Calculated properties

DD-r²SCAN predicts that a vacancy–vacancy defect pair (VSi–VSi) in Si (total magnetic moment 1 μB for q = +1 and 0 μB for q = 0) (remark: may be a broken-symmetry spin state) has a transition level above valence band (+1/0) of 0.15 eV and a transition level below conduction band (+1/0) of 1.00 eV.